DFT results

[HSE06 on r2SCAN geometries] Sb-doped 4H-SiC (P6₃mc, 1.56% of C sites substituted, 7.6×10²⁰ cm⁻³), neutral impurity under periodic boundary conditions, hexagonal-layer site surrounded by 4 Si, site-symmetry group 3m, cell held at the undoped r2SCAN lattice, without spin-orbit coupling (remark: not checked against measurements; another form is close in energy, and other methods may prefer it; the valence band edge is ill-defined): theoretical average energy of the dopant-induced band in the gap above Ev = 0.23 eV, theoretical onset of the in-gap impurity band (VBM set to zero) = 0.21 eV, theoretical upper limit of the impurity-induced band of gap states above the valence band maximum (VBM) = 0.34 eV, electron occupancy of the impurity band in the bandgap = 100 %, degree of localisation on Sb of the impurity band in the gap = 27 %, percentage of the dopant-induced band in the gap residing on the atoms next to antimony = 10 %
[r2SCAN+rVV10] a shorted capacitor of wurtzite AlN (0001) between Zr-ended ZrB2(0001) electrodes, 8 cation planes thick, AlB2-type ZrB2 strained to fit the film, abrupt single-domain model, planes counted from the interface that the polarization points away from (remark: not checked against measurements): DOS at the Fermi level in cation layer 1 = 0.0052 per eV per cation, DOS at the Fermi level in cation layer 2 = 0.00032 per eV per cation, DOS at the Fermi level in cation layer 3 = 4.6e-05 per eV per cation, DOS at the Fermi level in cation layer 4 = 6.9e-06 per eV per cation, DOS at the Fermi level in cation layer 5 = 2.9e-05 per eV per cation, DOS at the Fermi level in cation layer 6 = 0.00026 per eV per cation
[scalar-relativistic ωB97M-V] neutral Li atom interacting with a neutral Cu atom in vacuum, lowest electronic state found, relative to the separated-atom limit (remark: not checked against measurements): E_int at R = 0.7 Å = 64.16 eV, E_int at R = 0.8 Å = 37.77 eV, E_int at R = 0.9 Å = 22.62 eV, E_int at R = 1 Å = 13.82 eV, E_int at R = 1.1 Å = 8.556 eV, E_int at R = 1.2 Å = 5.258 eV
[r2SCAN meta-GGA] interstitial O in amorphous In-Ga oxide (In:Ga = 1:2), at a site where it rests at charge 0 as a peroxide ion, with O bonded to Ga at 1.82 Å, and O bonded to Ga at 1.81 Å, Ga at 2.22 Å, Fermi level at the conduction band minimum, against ½O2 (remark: a learned potential made the glass; not checked against measurements, and a related check on crystals missed; a single hole may be bound too weakly; one site in one model; includes a lasting rearrangement of the glass; a lower form of another sort isn't counted; the holes would rather be in the valence band): E_form, charge state -1 = 0.24 eV
[r2SCAN+rVV10] a-Ta₂O₅ (4.7 OH/nm²), reaction O-H* + Hf(MeCp)2Me(OMe) → O-Hf(MeCp)2(OMe)* + CH4 (Hf(MeCp)2Me(OMe) = methoxo(methyl)bis(methylcyclopentadienyl)hafnium), 1.27 nm² supercell (remark: one patch of a glass that a learned potential made; the slab has a lower form): length of the new Hf-O bond in the product = 1.97 angstrom
[r2SCAN with HSE06 band edges] 3C-SiC, Taᵢ (remark: a lower state may be missing): most positive stable charge state = 5 e, lowest charge state that is stable = 0.00 e
[rev-vdW-DF2] TaSi₂(101̄2) slab with one I atom substituted at the Ta site 4.2 Å below its Si-terminated surface (remark: metastable, as a structure with a displaced host atom lies lower): height of the iodine atom over the uppermost atoms of the pristine surface = -3.78 angstrom, shift of I from its lattice site = 0.75 angstrom, distance between I and the closest Si atom = 2.56 angstrom, distance between I and the closest Ta atom = 2.75 angstrom, net Bader charge of I = -0.38 e, maximum displacement of the host atoms = 0.78 angstrom
[r2SCAN meta-GGA] low-density amorphous InGaZnO₄ (5.53 g/cm³), Zn atom (with a share of the trapped electrons; neighbours O at 1.98, 2.05 and 2.07 Å; nearest metal In at 2.57 Å; 2.03 Å from the defect) at an O vacancy (charge 0; the missing O was bonded to 3 In and 1 Zn; nearest metals In at 1.7 Å, Zn at 2.0 Å, In at 2.5 Å, In at 2.9 Å and In at 2.9 Å) (remark: not checked against measurements; a learned potential made the glass; with the core hole its sign may differ): initial-state contribution to the Zn 1s binding energy shift from the average over Zn atoms in the defect-free film = 0.80 eV, initial-state Zn 1s core-level binding energy shift relative to the same atom in the defect-free structure = 0.27 eV
[harmonic transition-state theory on r2SCAN+rVV10//rev-vdW-DF2] *CH₃N → *CH₂N + *H over Rh(111) (remark: the same calculation in rev-vdW-DF2 missed its lab check on barriers; the slab's lower magnetic state isn't used): log10(kf/s⁻¹) at 200 °C = 5.1, log10(kf/s⁻¹) at 300 °C = 6.5, log10(kf/s⁻¹) at 400 °C = 7.4, log10 of the reverse rate constant in s⁻¹ at 300 °C, per site at unit coverages = 6.2
[HSE06-D3//r2SCAN+rVV10] adsorbed NH₂ on a fluorinated monoclinic ZrO₂ (1̄11) surface carrying 18.0 F atoms per nm², associative (non-dissociative) adsorption at 0.75 nm⁻² (remark: not checked against measurements; the surface is metastable, as it has a lower form): adsorption energy, defined as E(adsorbate/surface) − E(surface) − E(free adsorbate) = -1.06 eV
[DFT (PBEsol)] adsorbed manganese cluster of 5 atoms on clean GaN(101̄0), not reacted with the substrate (remark: the same calculation in r2SCAN+rVV10 missed its lab check): energy of the heaped or upright form less the flat-lying form = 0.84 eV
[transition-state theory on optB88-vdW//r2SCAN+rVV10 (no better than guessing on published processes)] bare TiN(100) versus amorphous SiO2 with 4.1 OH per nm², initial uptake of bis(cyclopentadienyl)ruthenium after the inhibitor acetylacetone (enol) (100 Pa; a full layer wherever it stays), precursor at 10 Pa (remark: r2SCAN+rVV10 missed its lab check on sticking probabilities; first steps on ideal surfaces, not a film's selectivity; one patch of a glass that a learned potential made; the slab has a lower form; this approach missed its lab check on selectivity; uptake on TiN(100) may be too low): log10 of the uptake rate ratio, TiN(100) versus SiO₂, 150 °C = -48.5, log10 of the uptake rate ratio, TiN(100) versus SiO₂, 250 °C = -40.1, log10 of the uptake rate ratio, TiN(100) versus SiO₂, 350 °C = -34.3
[r2SCAN meta-GGA] a-In–Ga–Zn–O with cation ratio In:Ga:Zn = 2:2:1, In atom (bonded to 5 O; 2.48 Å from the defect) at interstitial H (charge -1; as a hydroxyl; nearest metals Zn at 2.4 Å, Ga at 2.5 Å, In at 2.5 Å, In at 3.0 Å and Ga at 3.2 Å) (remark: not checked against measurements; a learned potential made the glass; it may ionize in a larger cell; metals trap two of the electrons, and in HSE06 such forms are almost never as stable as charge +1; without the cell's charged background, about 0.2 eV higher per unit of positive charge; with the core hole its sign may differ): initial-state contribution to the In 1s binding energy shift from the average over In atoms in the defect-free film = -0.15 eV, initial-state In 1s core-level binding energy shift relative to the same atom in the defect-free structure = -0.07 eV
[optB88-vdW//rev-vdW-DF2] HCHO adsorbed on Ru(10-11) (remark: the same calculation in rev-vdW-DF2 missed its lab check): energy of adsorption (negative = exothermic) = -1.85 eV, formation energy relative to CH₄(g), H₂O(g) and H₂(g) = 0.42 eV
[DFT (PBEsol)] monoclinic (P21/c) HfO2 with Ba on 6.25% of the cation sites and compensating vacancies on 3.12% of the O sites, stress-free, one quasi-random Hf30Ba2O62 cell (remark: not checked against measurements): orientationally averaged ε∞ = 4.88
[DFT (PBEsol)] supported Cu_6 cluster on bare β-phase Si₃N₄(0001), not reacted with the substrate (remark: the same calculation in r2SCAN+rVV10 missed its lab check; the surface is metastable, as it has a lower form): energy of the heaped or upright form less the flat-lying form = 0.11 eV